First-principles data

DFT (r2SCAN) run on amorphous InGaZnO4 generated with a cooling rate of 3 K/ps, In atom (bonded to 5 O; 3.92 Å from the defect) at an O vacancy holding one H (charge +1; as H on metal; the missing O was bonded to 2 In, 1 Ga and 1 Zn; nearest metals In at 2.1 Å, Zn at 2.2 Å, Ga at 2.2 Å, In at 2.8 Å and Ga at 3.3 Å) (remark: not checked against measurements; a learned potential made the glass; includes a lasting rearrangement of the glass; without the cell's charged background, about 0.2 eV higher per unit of positive charge; with the core hole its sign may differ) finished: In 1s XPS binding energy shift (initial-state approximation) referenced to the mean of all In sites in the defect-free film = 0.26 eV, change in the atom's initial-state In 1s binding energy on introducing the defect = 0.10 eV